{"formula": "gaseous Co(CO)2(NO)(SMe2)", "case": "name: dicarbonyl(dimethyl sulfide)(nitrosyl)cobalt", "xc": "binary-encounter-Bethe (BEB) theory on G0W0 levels//ωB97X-D3(BJ)", "remark": "not checked against measurements; spin-contaminated", "total electron-impact ionization cross section Q_ion(50 eV) [Å²]": 20.7, "total electron-impact ionization cross section Q_ion(70 eV) [Å²]": 22.7, "total electron-impact ionization cross section Q_ion(100 eV) [Å²]": 23.0, "total electron-impact ionization cross section Q_ion(200 eV) [Å²]": 19.6, "total electron-impact ionization cross section Q_ion(500 eV) [Å²]": 12.3, "total electron-impact ionization cross section Q_ion(1000 eV) [Å²]": 7.71}
{"formula": "gaseous Te(NH2)(OtBu)", "case": "name: amido(tert-butoxo)tellurium", "xc": "binary-encounter-Bethe (BEB) theory on Hartree-Fock orbitals with an ωB97M-V threshold", "remark": "not checked against measurements", "total electron-impact ionization cross section Q_ion(50 eV) [Å²]": 17.9, "total electron-impact ionization cross section Q_ion(70 eV) [Å²]": 18.9, "total electron-impact ionization cross section Q_ion(100 eV) [Å²]": 18.4, "total electron-impact ionization cross section Q_ion(200 eV) [Å²]": 14.6, "total electron-impact ionization cross section Q_ion(500 eV) [Å²]": 8.53, "total electron-impact ionization cross section Q_ion(1000 eV) [Å²]": 5.16}
{"formula": "gaseous In(vinyl)", "case": "name: vinylindium", "xc": "binary-encounter-Bethe (BEB) theory on G0W0 levels//ωB97X-D3(BJ)", "remark": "not checked against measurements", "total electron-impact ionization cross section Q_ion(50 eV) [Å²]": 10.0, "total electron-impact ionization cross section Q_ion(70 eV) [Å²]": 10.3, "total electron-impact ionization cross section Q_ion(100 eV) [Å²]": 9.94, "total electron-impact ionization cross section Q_ion(200 eV) [Å²]": 7.91, "total electron-impact ionization cross section Q_ion(500 eV) [Å²]": 4.74, "total electron-impact ionization cross section Q_ion(1000 eV) [Å²]": 2.91}
{"formula": "gaseous Mo(NH2)2", "case": "name: diamidomolybdenum", "xc": "binary-encounter-Bethe (BEB) theory on G0W0 levels//ωB97X-D3(BJ)", "remark": "not checked against measurements", "total electron-impact ionization cross section Q_ion(50 eV) [Å²]": 12.3, "total electron-impact ionization cross section Q_ion(70 eV) [Å²]": 12.7, "total electron-impact ionization cross section Q_ion(100 eV) [Å²]": 12.2, "total electron-impact ionization cross section Q_ion(200 eV) [Å²]": 9.63, "total electron-impact ionization cross section Q_ion(500 eV) [Å²]": 5.65, "total electron-impact ionization cross section Q_ion(1000 eV) [Å²]": 3.42}
{"formula": "gaseous Cu(nacnac)(PF3)", "case": "name: (N,N'-dimethyl-2,4-pentanediiminato)(trifluorophosphine)copper", "xc": "binary-encounter-Bethe (BEB) theory on G0W0 levels//ωB97X-D3(BJ)", "remark": "not checked against measurements", "total electron-impact ionization cross section Q_ion(50 eV) [Å²]": 29.5, "total electron-impact ionization cross section Q_ion(70 eV) [Å²]": 32.3, "total electron-impact ionization cross section Q_ion(100 eV) [Å²]": 32.6, "total electron-impact ionization cross section Q_ion(200 eV) [Å²]": 27.7, "total electron-impact ionization cross section Q_ion(500 eV) [Å²]": 17.4, "total electron-impact ionization cross section Q_ion(1000 eV) [Å²]": 10.9}
{"formula": "gaseous VHEt3", "case": "name: triethylhydridovanadium", "xc": "binary-encounter-Bethe (BEB) theory on Hartree-Fock orbitals with an ωB97M-V threshold", "remark": "not checked against measurements", "total electron-impact ionization cross section Q_ion(50 eV) [Å²]": 19.6, "total electron-impact ionization cross section Q_ion(70 eV) [Å²]": 20.8, "total electron-impact ionization cross section Q_ion(100 eV) [Å²]": 20.4, "total electron-impact ionization cross section Q_ion(200 eV) [Å²]": 16.2, "total electron-impact ionization cross section Q_ion(500 eV) [Å²]": 9.58, "total electron-impact ionization cross section Q_ion(1000 eV) [Å²]": 5.82}
{"formula": "gaseous Rh(iPr-amd)(C2H4)", "case": "name: (N,N'-diisopropylacetamidinato)(ethylene)rhodium", "xc": "binary-encounter-Bethe (BEB) theory on G0W0 levels//ωB97X-D3(BJ)", "remark": "not checked against measurements", "total electron-impact ionization cross section Q_ion(50 eV) [Å²]": 40.6, "total electron-impact ionization cross section Q_ion(70 eV) [Å²]": 42.5, "total electron-impact ionization cross section Q_ion(100 eV) [Å²]": 41.2, "total electron-impact ionization cross section Q_ion(200 eV) [Å²]": 32.6, "total electron-impact ionization cross section Q_ion(500 eV) [Å²]": 19.1, "total electron-impact ionization cross section Q_ion(1000 eV) [Å²]": 11.6}
{"formula": "gaseous InMe(CF3)", "case": "name: methyl(trifluoromethyl)indium", "xc": "binary-encounter-Bethe (BEB) theory on G0W0 levels//ωB97X-D3(BJ)", "remark": "not checked against measurements", "total electron-impact ionization cross section Q_ion(50 eV) [Å²]": 11.0, "total electron-impact ionization cross section Q_ion(70 eV) [Å²]": 12.3, "total electron-impact ionization cross section Q_ion(100 eV) [Å²]": 12.6, "total electron-impact ionization cross section Q_ion(200 eV) [Å²]": 11.0, "total electron-impact ionization cross section Q_ion(500 eV) [Å²]": 7.04, "total electron-impact ionization cross section Q_ion(1000 eV) [Å²]": 4.44}
{"formula": "gaseous Zr(MeCp)2Me", "case": "name: methylbis(methylcyclopentadienyl)zirconium", "xc": "binary-encounter-Bethe (BEB) theory on G0W0 levels//ωB97X-D3(BJ)", "remark": "not checked against measurements", "total electron-impact ionization cross section Q_ion(50 eV) [Å²]": 38.7, "total electron-impact ionization cross section Q_ion(70 eV) [Å²]": 40.1, "total electron-impact ionization cross section Q_ion(100 eV) [Å²]": 38.5, "total electron-impact ionization cross section Q_ion(200 eV) [Å²]": 29.9, "total electron-impact ionization cross section Q_ion(500 eV) [Å²]": 17.3, "total electron-impact ionization cross section Q_ion(1000 eV) [Å²]": 10.4}
{"formula": "gaseous CrCp(OH)", "case": "name: (cyclopentadienyl)(hydroxo)chromium", "xc": "binary-encounter-Bethe (BEB) theory on G0W0 levels//ωB97X-D3(BJ)", "remark": "not checked against measurements", "total electron-impact ionization cross section Q_ion(50 eV) [Å²]": 16.9, "total electron-impact ionization cross section Q_ion(70 eV) [Å²]": 18.1, "total electron-impact ionization cross section Q_ion(100 eV) [Å²]": 17.8, "total electron-impact ionization cross section Q_ion(200 eV) [Å²]": 14.6, "total electron-impact ionization cross section Q_ion(500 eV) [Å²]": 8.85, "total electron-impact ionization cross section Q_ion(1000 eV) [Å²]": 5.44}
{"formula": "gaseous Ti(OtBu)", "case": "name: (tert-butoxo)titanium", "xc": "binary-encounter-Bethe (BEB) theory on G0W0 levels//ωB97X-D3(BJ)", "remark": "not checked against measurements; a ground state's spin is unsure", "total electron-impact ionization cross section Q_ion(50 eV) [Å²]": 17.8, "total electron-impact ionization cross section Q_ion(70 eV) [Å²]": 18.6, "total electron-impact ionization cross section Q_ion(100 eV) [Å²]": 18.0, "total electron-impact ionization cross section Q_ion(200 eV) [Å²]": 14.2, "total electron-impact ionization cross section Q_ion(500 eV) [Å²]": 8.39, "total electron-impact ionization cross section Q_ion(1000 eV) [Å²]": 5.10}
{"formula": "gaseous SiBr(NMe2)2", "case": "name: bromobis(dimethylamido)silicon", "xc": "binary-encounter-Bethe (BEB) theory on G0W0 levels//ωB97X-D3(BJ)", "remark": "not checked against measurements", "total electron-impact ionization cross section Q_ion(50 eV) [Å²]": 24.0, "total electron-impact ionization cross section Q_ion(70 eV) [Å²]": 24.9, "total electron-impact ionization cross section Q_ion(100 eV) [Å²]": 23.9, "total electron-impact ionization cross section Q_ion(200 eV) [Å²]": 18.5, "total electron-impact ionization cross section Q_ion(500 eV) [Å²]": 10.6, "total electron-impact ionization cross section Q_ion(1000 eV) [Å²]": 6.39}